Computed values

Zn3CoS4 [I-42m] / DFT-r2SCAN / formation energy -0.8 eV atom⁻¹
BeMgTe2 [I-42d, no. 122] / DFT-HSE06 / formation energy -0.7 eV atom⁻¹